Calculated properties

GGA-PBEsol run on MnAu2Ga (Pmmm) finished: average DOS within approximately ±0.4 eV of the Fermi level = 0.498 states/eV per atom, largest atomic spin magnetic moment = 3.771 μB